a-InGaO (In:Ga = 1:2), O atom (neighbours Ga at 1.81 Å (which has 4 O), Ga at 1.87 Å (4 O), In at 2.20 Å (6 O)), defect-free, melt-quenched sample 6 / r²SCAN ΔSCF (remark: not checked against measurements; a learned potential made the glass) / ΔBE(O 1s) relative to the O mean in the defect-free film 0.16 eV
Si–N scission by 2 HF(aq) in the Si(CH3)3-NHSiH3 cluster representing SiCN, 3 more waters included explicitly, 1 mol dm⁻³ etchant with its components already associated, proceeds associatively / LC-ωPBE-D3(BJ)/SMD//B3LYP-D4 (remark: this method missed its lab check; ωB97M-V's Si-N barriers are far below those from measured etch rates) / Gibbs free energy of activation ΔG‡ at 25 °C for the greatest climb from the reactants or any previously reached minimum 34.8 kJ/mol / log₁₀(k_TST/s⁻¹) per bond (25 °C, [preassociated etchant] = 1 M) 6.7
Mo (molybdenum) in Im-3m, cubic, B_i-F_Mo defect pair (F off-center), supercell of 108 sites, d(B–F) = 1.47 Å, no host neighbors in common, CN(B–Mo) = 5, CN(F–Mo) = 5 / PBEsol on rescaled r²SCAN geometries (remark: not checked against measurements; may include binding to the vacancy beside F; the interaction reaches far, so further shells and periodic images may matter) / E_bind (> 0 attractive, < 0 repulsive) 1.973 eV
bare wurtzite ZnO(10-10), surface O atom (bonded to 2 Zn, and to W of the adsorbate; level with the adsorbate-free surface's top heavy atom) beside the adsorbed product of the step WF5* → WF4* + F* (earlier: WF6 dissociates at its bond to F), coverage 0.75 per nm² / r²SCAN ΔSCF on r²SCAN+rVV10 geometries (remark: its lab check passed, but had no case like this; the product may have lower forms; less sure, as electrons probably drifted into a level that the hole pulls down) / O 1s binding energy (referenced to the vacuum level of the adsorbate-free surface, calibrated to one measured line) 536.53 eV / XPS chemical shift of O 1s from the substrate component 1.06 eV / O 1s XPS shift due to final-state effects, measured from the substrate's own peak 0.29 eV
a regular Si-N bond near the interface of nitrided SiO2 on Si(001), 1.5 Å into the amorphous SiO2 from interface 1, total charge 0, reaction: Si-N + HCl → Si-Cl + H-N / r²SCAN + harmonic transition-state theory (remark: one path at one site in one model; may include a change elsewhere in the stack; only H's modes are counted; no tunnelling; not checked against measurements) / H/D KIE for the forward step at 125 °C 2.4 / H/D KIE for the forward step at 400 °C 1.9 / KIE (kH/kD) of the reverse reaction at 125 °C 4.1 / KIE (kH/kD) of the reverse reaction at 400 °C 2.4
fourth intermediate in the aqueous cleavage of the Si-N bond of Si(NHSiH3)(NH2)2-NH2 (a cluster model of silicon nitride) by H3PO4, 3 further explicit waters, etchant at 1 mol/L, associative path; at this point: adduct / ωB97M-V/SMD//B3LYP-D4 / Wiberg bond order of the new Si–O bond 0.79
baddeleyite-type hafnium(IV) oxide, pair made of titanium substituting for hafnium and lithium at an interstitial site, charge 0, spin 1/2, about C1 symmetry, nucleus: Ti with 7 O at 2.02 to 2.41 Å and 1 Li at 2.31 Å, part of the defect and with the most spin / hybrid DFT (HSE06) (remark: transition-metal guests' couplings missed their lab check; much of the isotropic part may be the PAW potential's error; the orbital term is left out, and may be large) / ⁴⁷Ti hyperfine matrix eigenvalue with the smallest absolute value 9.76 MHz / intermediate-magnitude principal value of the ⁴⁷Ti hyperfine tensor 47.2 MHz / principal value of A(⁴⁷Ti) with the largest magnitude 70.1 MHz / core spin-polarisation contribution to the ⁴⁷Ti Fermi contact term 60.2 MHz
amorphous In-Zn oxide (In:Zn = 1:3), Zn atom (bonded to 4 O; 3.07 Å from the defect) at an O vacancy (charge 0; the missing O was bonded to 1 In and 3 Zn; nearest metals Zn at 1.6 Å, Zn at 1.8 Å, Zn at 1.8 Å, In at 2.6 Å and Zn at 3.1 Å) / DFT (r2SCAN) (remark: not checked against measurements; a learned potential made the glass; with the core hole its sign may differ) / initial-state Zn 1s core-level shift (CLS) from the mean Zn binding energy in the defect-free film 0.01 eV / Zn 1s binding energy shift in the initial-state approximation, relative to the same atom without the defect 0.08 eV
Ruddlesden–Popper (RP) compound Ca5Sn4O13, stress-free crystal, space group 36 (Cmc21), undistorted RP cell directions, a no longer than b / DFT-PBEsol (remark: not checked against measurements) / mean polar displacement Δ_Sn along a 0.013 angstrom / mean polar off-centring of tin along the b axis 0.013 angstrom / mean polar displacement Δ_Sn along c 0.000 angstrom / P_ion (formal charges) 6.8 μC cm⁻²
NiAl (nickel monoaluminide) in Pm-3m, cubic, free-standing [111] nanowire (d = 1.92 nm), 122 atoms per unit cell, composition Al61Ni61 / DFT (r2SCAN) (remark: not checked against measurements) / E − E_bulk per atom at 0 K 0.302 eV atom⁻¹ / effective surface energy γ_eff at 0 K (excess energy per nominal area) 1.98 J/m^2
GeSe2 glass, reaction Se-Se + H2 → Se-H + H-Se of one molecule with one Se-Se bond, at one 2.31 Å bond picked for a low transition state and for a low product, with the attacked Se bonded to 1 Se and 1 Ge, and the leaving Se to 1 Se and 1 Ge at an angle of 100° to the bond / r²SCAN+rVV10 (remark: a learned potential made the glass; other bonds change too; the highest of 2 saddles; a higher saddle may lie on the way) / ΔE_ZPE at the TS (vs. free gas + empty glass) 0.07 eV
Ga2O3 glass, reaction Ga-O + HF → Ga-F + H-O of one molecule with one Ga-O bond, one typical bond, r = 1.84 Å, θ(Ga–O–Ga) = 99°/129° to it, nearest neighbors of attacked Ga: 5 O, of leaving O: 3 Ga / r²SCAN+rVV10 (remark: a learned potential made the glass; other bonds change too) / zero-point correction ΔE_ZPE for the intact molecule adjacent to the bond before reaction (vs. isolated molecule and pristine glass) 0.06 eV